Computed values

* orthorhombic GaAgTeSe (space group I2₁2₁2₁): r2SCAN meta-GGA mixing enthalpy with respect to P4̄m2 AgGaTe₂ and P4̄m2 AgGaSe₂ 7.506 meV atom⁻¹